First-principles data

The reaction Ru(dmbd)(CO)3 → Ru(dmbd)(CO)2* + CO (Ru(dmbd)(CO)3 = tricarbonyl(2,3-dimethylbutadiene)ruthenium) on methyl-functionalized amorphous SiO2 (model of SiOCH) with 2.8 Si-CH3/nm² and 1.4 OH/nm² (1.45 nm² surface unit cell) was studied in r2SCAN+rVV10 (remark: one patch of a glass that a learned potential made; the slab may have a lower form), where its d_TS(Ru–O) of the bond formed in the reaction equals 2.64 angstrom, its Ru–C separation at the saddle point for the bond that breaks equals 2.55 angstrom and its TS imaginary frequency (lower bound) equals 97 cm⁻¹.